Calculated properties

According to r2SCAN, Ba4 In1 Zn3 (I4/mmm) has a wavelength of the dip in R(λ) of 400 nm and a reflectance R(λ<sub>dip</sub>) of 49 %.